At the SOGGA level, Fr2MgH4 (I4/mmm) shows a computed minimum direct band gap of 2.758 eV. According to HSE06, Sr3InO (Pm-3m) ((001) in-plane biaxial strain of +1%) has a lowest Γ-point phonon frequency excluding acoustic modes (imaginary reported as negative) of 80.02 1/cm.